Calculated properties

r²SCAN+rVV10 predicts that CuSi2P3 in No. 144 has a hole effective mass in the heaviest direction of 1.26 mₑ, a VB1–VB2 splitting at the VBM of 0.43 eV, a smallest separation ΔE_min to the next band for near-edge hole states of 0.34 eV and a splitting between the spin-up and spin-down valence band maxima of 0.00 eV.